First-principles data

formula	case	theory	remark	result
SiO2 (amorphous, free surface OH: 1.4 nm⁻²)	etch step (*O)3Si(OH) + HF(g) + H2O(g) → (*O)3SiF + H2O(g) + H2O(g) (HF replacing OH, with H2O as the proton's relay), at the Si that starts bonded to O at 1.62, O at 1.64, O at 1.64 and O at 1.66 Å, whose 1.62 Å bond breaks, 1.45 nm² cell	HSE06-D3(BJ)//r2SCAN+rVV10 with a ωB97M-V cluster correction	not checked against measurements; one patch of a glass that a learned potential made; one site of one small amorphous model; other bonds change too; the surface is metastable, as it has a lower form	reaction energy from separated reactants to separated products -0.40 eV; ΔE_rxn from isolated reactants to adsorbed products (before desorption) -1.15 eV; energy to remove the two co-adsorbed product molecules to the gas phase 0.75 eV
InGaZnO4 (amorphous, quench rate = 270 K/ps)	O atom (bonded to 1 In, 1 Ga and 1 Zn at 1.84 to 2.05 Å), defect-free, quenched sample 8	r2SCAN with semicore states	such values missed their lab check; a learned potential made the glass	¹⁷O quadrupole coupling C_Q (eQV_zz/h) 3.26 MHz
a free-standing (001) film of 6 cation layers cut from polar orthorhombic (Pca21) HfO2	polar axis c, with 2 HCl taken up on each face per 26 Å² cell, faces named by its polarization as cut	PBEsol on r2SCAN+rVV10 geometries	not checked against measurements; the film left that phase as it relaxed, and what it became depends on the search	slab energy in excess of the bulk crystal and free HCl at 0 K, divided by the total area of both surfaces -0.143 J m-2; energy measured from the monoclinic (P21/c) bulk and a reservoir of free HCl at 0 K 21.0 meV per cation
Si	vacancy–Sn defect pair (V(Si)–Sn(Si)), charge 0, spin 1, about D3d symmetry, nucleus: Si with 3 Si at 2.35 to 2.40 Å and 1 Sn at 2.86 Å, with the most spin, mean of 6 alike	r2SCAN on HSE06 geometries	the ground state is unsure; the isotropic part lacks core polarization	isotropic HFCC of ²⁹Si -75.1 MHz; A_dip(²⁹Si) (A∥ = A_iso + 2A_dip) -10.6 MHz
dissociation of adsorbed NH3 into adsorbed NH2 and H on the Ir(111) surface precovered with 1.2 MeCp ligands per nm²	1.61 nm² cell	rev-vdW-DF2	this method missed its lab check on clean surfaces' barriers	forward activation barrier from the adsorbed reactant 1.24 eV; reverse activation barrier from the separately adsorbed products 0.90 eV
the reaction Ru(dmpd)* + H* → Ru* + Hdmpd* on Ru(0001)	Hdmpd: 2,4-dimethyl-1,3-pentadiene, dmpd: 2,4-dimethylpentadienyl	harmonic transition-state theory on r2SCAN+rVV10//rev-vdW-DF2	the same calculation in rev-vdW-DF2 missed its lab check on barriers; the saddle is only one stage's, and another may be higher; DFT didn't follow the whole path	log10 of the forward rate coefficient in s⁻¹ per surface site at 200 °C, for unit coverages of the reactants -3.4; log10 of the forward rate coefficient in s⁻¹ per surface site at 300 °C, for unit coverages of the reactants -0.6; log10 of the forward rate coefficient in s⁻¹ per surface site at 400 °C, for unit coverages of the reactants 1.3; base-10 logarithm of the per-site reverse rate constant in s⁻¹ at 300 °C and unit coverages 2.6